* B₂AsP [P4̄m2, tetragonal], neutral arsenic-on-boron antisite defect (As_B), relative to the pure elements, supercell of 32 atoms: PBEsol+D3 (remark: doubtful: it includes the strain energy of another functional's geometry) E_f 4.07 eV
* In₂Al₂N₃P [P3m1, trigonal], neutral vacant aluminum site (Vac_Al) (site 1 of 2), relative to the pure elements, supercell of 32 atoms: r²SCAN+SOC E_f 4.74 eV
* Y₂Pt₃PdGa₂ [P3m1, trigonal], neutral vacant yttrium site (Vac_Y) (next to 6 Ga, 1 Pd and 7 Pt), relative to the pure elements, supercell of 32 atoms: PBEsol E_f 4.65 eV
* Fe₂RhPd₉ [P4/mmm, tetragonal], neutral palladium-on-rhodium antisite defect (Pd_Rh), relative to the pure elements, supercell of 48 atoms: SevenNet-l3i5 (machine-learned potential) E_f -0.39 eV
* Mg2Cd2Se3Te [Cm], neutral Cd vacancy (next to 2 Se and 2 Te), 32-atom cell, from the pure elements: r2SCAN E_f 3.00 eV
* Mg₃CdZn₄O₈ [P3m1, trigonal], neutral vacant oxygen site (Vac_O) (site 3 of 8), relative to the pure elements, supercell of 48 atoms: SevenNet-0 (machine-learned potential) E_f 2.10 eV
* Ti₂TaMo₆ [C2/m, monoclinic], neutral vacant molybdenum site (Vac_Mo) (14-fold site), relative to the pure elements, supercell of 27 atoms: SG4 (remark: doubtful: it includes the strain energy of another functional's geometry) E_f 3.90 eV
* Al2S3 [R-3], neutral Al vacancy (site 2 of 3), 70-atom cell, Al-rich: r2SCAN E_f 6.76 eV
* CsNaPb₂Br₆ [R3, rhombohedral], neutral sodium self-interstitial (Naᵢ), relative to the pure elements, supercell of 30 atoms: MACE-MPA-0 (machine-learned potential) E_f -1.56 eV
* Ta3Nb5P8 [P1], neutral P vacancy (site 5 of 5), 32-atom cell, from the pure elements: HSE06 (remark: doubtful: it includes the strain energy of another functional's geometry) E_f 4.78 eV
* Ta₄V₃ [P6/mmm, hexagonal], neutral vacant vanadium site (Va_V), 28-atom supercell, V-rich conditions: PET-OMAD-S (machine-learned potential) E_f 2.51 eV
* Ca₂CoPtN [P4/mmm, tetragonal], neutral cobalt-on-platinum antisite defect (Co_Pt), relative to the pure elements, supercell of 30 atoms: r2SCAN (remark: doubtful: the cells may be in different spin or electronic states, so their differences needn't come from the stated change) E_f 1.74 eV
* WGa₄ [Im3̄m, cubic], neutral vacant gallium site (Vac_Ga), 40-atom supercell, W-rich conditions: r²SCAN+D3(BJ)-ATM E_f 3.71 eV
* V₂Pt₉Au [P4/mmm, tetragonal], neutral vacant platinum site (Va_Pt) (site 1 of 4), relative to the pure elements, supercell of 24 atoms: r2SCAN (remark: doubtful: it includes the strain energy of another functional's geometry) E_f 0.87 eV
* W₃B₂ [P4/mbm, tetragonal], neutral vacant tungsten site (Vac_W) (6-fold site), 30-atom supercell, W-rich conditions: MS0 (remark: doubtful: it includes the strain energy of another functional's geometry) E_f 1.85 eV
* Ca3GaN [Pm-3m], neutral N vacancy, 35-atom cell, from the pure elements: LDA E_f 2.26 eV
* W₂SeTe₃, neutral vacant tungsten site (Vac_W) (next to 2 Se, 4 Te and 2 W) in a sheet, relative to the pure elements, supercell of 36 atoms: HSE06 (remark: doubtful: it includes the strain energy of another functional's geometry) E_f 2.59 eV
* YLuSc₂O₆ [R3, rhombohedral], neutral scandium-on-lutetium antisite defect (Sc_Lu), relative to the pure elements, supercell of 40 atoms: OFR2 (remark: doubtful: it includes the strain energy of another functional's geometry) E_f 0.16 eV
* Ca₂Ag₄Zn₃Al [P4̄m2, tetragonal], neutral vacant zinc site (Vac_Zn) (5-fold site), relative to the pure elements, supercell of 30 atoms: PET-OMat-S (machine-learned potential) E_f 0.64 eV
* HfTiO4 [Pnc2], neutral Hf-on-Ti antisite, 24-atom cell, from the pure elements: MACE-MPA-0+D3(BJ) (machine-learned potential) E_f -1.54 eV
* V₄W₃ [I4/mmm, tetragonal], neutral vacant vanadium site (Va_V) (site 2 of 2), 35-atom supercell, V-rich conditions: HSE06 (remark: doubtful: it includes the strain energy of another functional's geometry) E_f 3.68 eV
* CdMn₂Br₆, neutral vacant cadmium site (Vac_Cd) in a sheet, relative to the pure elements, supercell of 36 atoms: r2SCAN (remark: doubtful: it includes the strain energy of another functional's geometry) E_f 3.49 eV
* CsTe4 [P21/c], neutral Cs vacancy, 40-atom cell, Cs-rich: rev-vdW-DF2 (remark: doubtful: it includes the strain energy of another functional's geometry) E_f 3.07 eV
* Ta4Cr9 [R-3m], neutral Ta vacancy (16-fold site), 52-atom cell, Cr-rich: r²SCAN+rVV10 E_f 5.74 eV